Computed values

SrZrAl8 (C2/m) by DFT (PBEsol) → density of states within about 0.2 eV of the Fermi level 0.450 states/eV per atom
ScBiMn₂O₆ (R3) by r2SCAN meta-GGA → largest spin moment on one atom 4.071 μB
TiSiO₄ (F4̄3m) by DFT (PBEsol) → lowest optical phonon at the zone centre (negative if imaginary) 18.78 cm⁻¹, mean electronic relative permittivity 2.597
HfSn2 (P6222), +2.4% biaxial strain in the (0001) plane, other dimensions held by DFT (PBE) → calculated band gap 0.00 eV
Na₅AsF₂ (P4/mmm), P = 12 GPa by DFT-LDA → density of states within about 0.2 eV of the Fermi level 0.181 states/eV per atom
Na3LiCl4 (P-43m) by DFT-LDA → volume 25.0 Å³ per atom
BAl₃Sb₄ (Pmm2) by DFT-LDA → density of states within about 0.2 eV of the Fermi level 0.334 states/eV per atom
ordered WVS₂.₅Te₁.₅ (Cm), under biaxial strain of -1.2% in the (100) plane by PBE+D3(BJ) → energy relative to the unstrained cell 3.634 meV/atom, mean in-plane stress, positive in tension -1.843 GPa
spinel Ni₂GeO₄ by r2SCAN meta-GGA → calculated band gap 2.07 eV
VWSe₄ (P6̄m2) by rev-vdW-DF2 → density of states within about 0.2 eV of the Fermi level 0.274 states/eV per atom, spin polarisation near the Fermi level -27.87 %, largest spin moment on one atom 0.837 μB
ordered Mg₀.₅Zn₀.₅O (R3̄m), -1.5% [112̄0] uniaxial strain by r2SCAN meta-GGA → lattice constant c 29.42 Å, density 5.352 g/cm³, mean distance to the nearest neighbour 2.097 Å, shortest distance from O to its first shell of neighbours 2.084 Å, longest distance from O to its first shell of neighbours 2.159 Å, mean transverse strain 0.388 %
Y₃Fe₄Zn₄ (I4̄3m) by DFT (PBE) → volume 18.6 Å³ per atom